First-principles data

Within r2SCAN+rVV10, the reaction Si-O + HF → Si-F + H-O of one molecule with one Si-O bond in Si28B6P4O75 glass (a borophosphosilicate with Si, B and P in the atomic proportions 14:3:2) (at one 1.61 Å bond picked for a low product, with the attacked Si bonded to 4 O, and the leaving O to 1 B and 1 Si at an angle of 130° to the bond, at the transition state) (remark: the glass is a bond-switching model) is found to have an imaginary wavenumber with the rest of the glass held still of 460 cm-1, a distance from the attacked Si to the leaving O of 1.76 Å, a distance from the attacked Si to the molecule's F of 1.94 Å, a distance from the molecule's F to the transferred H of 1.18 Å and a distance from the leaving O to the transferred H of 1.17 Å.